DFT results

The point defect Hg_Zn (site 1 of 3) in tetragonal Sr2PdAg3Zn4 [P-4m2] (25% Hg-doped) was studied in AM05, where its density of states N(E) averaged over approximately EF ± 0.4 eV equals 0.464 states/eV per atom.
The point defect Vac_In⁰ (site 1 of 2) in tetragonal Rh4NiZnIn2 [P4/mmm] (32-atom supercell) was studied in r²SCAN+rVV10, where its density of states N(E) averaged over approximately EF ± 0.4 eV equals 0.579 states/eV per atom, its DOS spin polarization near EF equals -29.89 %, its total spin magnetic moment of the cell equals 9.385 Bohr magnetons and its maximum local spin moment equals 1.161 Bohr magnetons.
Within r²SCAN, the point defect Vac_Rh⁰ (site 1 of 3) in monoclinic CaY2Rh9 [C2/m] (36-atom supercell) is found to have a density of states N(E) averaged over approximately EF ± 0.4 eV of 0.947 states/eV per atom.
The point defect Al_Ni⁰ in tetragonal Ru2CoNi2Al5 [P4/mmm] (40-atom supercell, elemental reference states) was studied in optPBE-vdW (remark: doubtful: it includes the strain energy of another functional's geometry), where its defect formation energy equals 1.71 eV.
Mg substituting for Al (site 3 of 3) in Ga5Al3N6P2 [Cm] (1 in 6) was studied in HSE06, where its substitutional energy equals 1.31 eV.
Within HISS, the (100) surface of In2Al3P2As3 [C2] (18.2 Å film) (remark: doubtful: it includes the strain energy of another functional's geometry) is found to have a surface energy σ of 1.20 J/m2.
Within r²SCAN, a (0001)-oriented surface of hexagonal CrAl3 [P6_3/mmc] (film 9.1 angstroms in thickness) (remark: doubtful) is found to have an orbital magnetic moment of the most magnetic element of -0.004 Bohr magnetons.
The point defect Co_Ni in rhombohedral Ba3CaNi [R-3m] (1-in-7 replacement) was studied in TM, where its density of states N(E) averaged over approximately EF ± 0.4 eV equals 0.921 states/eV per atom.
Within r²SCAN+SOC, a (100)-oriented surface of tetragonal LaPdZnGa2 [I-4m2] (film 4.3 angstroms in thickness) is found to have a computed Eg of 0.00 eV.
Within PBEsol, tetragonal Ir4Rh4Zn4Al3In [P-42m] is found to have a compression modulus of 218 GPa.
Within r²SCAN, the point defect Sb_As (next to 4 Ga) in monoclinic Ga4AlP3As2 [Cm] (1-in-6 replacement) is found to have a unit cell dimension a of 13.07 Å, a lattice constant b of 3.940 Å, a c of 9.645 Å, an average distance from the dopant site to its 4 nearest neighbors of 2.580 Å and a relative change in mean atomic volume of 1.636 %.
As measured, PbS (phase not stated) has a band gap of 0.4 eV (298 K, depends on assumed effective masses, p-n junction measurements). Within HSEsol, hexagonal PbS [P6_3/mmc] is found to have a computed Eg of 0.23 eV.